Q: What does AM05 give for Ti2MoNi [Fm-3m] (on the lattice of Ti2MoAl)?
A: The density of states within about 0.2 eV of the Fermi energy is 0.579 states/eV per atom, the mean Fermi speed is 3.126 10⁵ m/s and the maximum atom-resolved spin moment is 0.000 μ_B.

Task: estimate the r²SCAN result for Cu2ZnPbSe4 [I-4] (at 6 GPa).
Answer: density of states within about 0.2 eV of the Fermi energy 0.186 states/eV per atom

Task: estimate the r2SCAN-L result for AsCdPd$_{5}$ [P4/mmm, #123].
Answer: density of states within about 0.2 eV of the Fermi energy 0.350 states/eV per atom

Task: estimate the r²SCAN result for TaCu2Al [P4/mmm].
Answer: density of states within about 0.2 eV of the Fermi energy 0.652 states/eV per atom, mean Fermi speed 3.729 10⁵ m/s, intraband plasma frequency ω$_{p}$ (isotropic average) 4.606 eV, Drude ħω_p (ab-plane component) 4.325 eV, unscreened plasma frequency along c 5.121 eV and orientationally averaged ρλ figure of merit 10.86 10⁻¹⁶ Ω m²

Task: estimate the r2SCAN+SOC result for LuNbGe4 [Amm2].
Answer: density of states within about 0.2 eV of the Fermi energy 0.218 states/eV per atom

Q: What does SCAN+rVV10 give for LaMoO$_{6}$Ra$_{2}$ [Fm-3m, #225] (-1.5% biaxial strain in the (001) plane)?
A: The density of states within about 0.2 eV of the Fermi energy is 0.390 states/eV per atom, the strain energy per atom is 7.415 meV per atom and the average of the two in-plane principal stresses (tension taken as positive) is -4.822 GPa.

Q: What does DFT-LDA give for AuGa$_{3}$Ge$_{2}$Mg$_{3}$ [P-62m, #189]?
A: The density of states within about 0.2 eV of the Fermi energy is 0.273 states/eV per atom.

Task: estimate the HSE result for GaPSc$_{2}$ [Cmcm, #63] (+1% biaxial strain in the (001) plane).
Answer: density of states within about 0.2 eV of the Fermi energy 0.379 states/eV per atom, strain energy per atom 2.085 meV per atom and average of the two in-plane principal stresses (tension taken as positive) 1.604 GPa

Task: estimate the GGA-PBEsol result for MoRu$_{3}$ [Pmm2, #25].
Answer: density of states within about 0.2 eV of the Fermi energy 0.900 states/eV per atom, mean Fermi speed 4.585 10⁵ m/s, intraband plasma frequency ω$_{p}$ (isotropic average) 6.806 eV and orientationally averaged ρλ figure of merit 5.772 10⁻¹⁶ Ω m²

Task: estimate the rVV10 result for CuSr$_{2}$Zn [R3m, #160].
Answer: density of states within about 0.2 eV of the Fermi energy 0.672 states/eV per atom, mean Fermi speed 4.952 10⁵ m/s, shear modulus (VRH average) 9.60 GPa, isotropic Young's modulus in the Voigt–Reuss–Hill (VRH) scheme 25.26 GPa, stiffness matrix element C11 44.89 GPa and stiffness matrix element C12 21.38 GPa

Q: What does optB88-vdW give for NiOZr$_{3}$ [Cmcm, #63]?
A: The density of states within about 0.2 eV of the Fermi energy is 0.701 states/eV per atom.

Task: estimate the DFT-LDA result for PtSe$_{3}$TaTe [Cm, #8] (-3.6% biaxial strain in the (100) plane) (remark: doubtful: the average over energy may be far from the value at the Fermi level itself, and can even change the other way).
Answer: density of states within about 0.2 eV of the Fermi energy 0.583 states/eV per atom